First-principles data

| Compound | Space group | Functional | Enthalpy of formation [eV atom⁻¹] |
|---|---|---|---|
| niobium ruthenium carbide (Nb2RuC) | P63/mmc | MACE-MPA-0 (machine-learned potential) | -0.34 |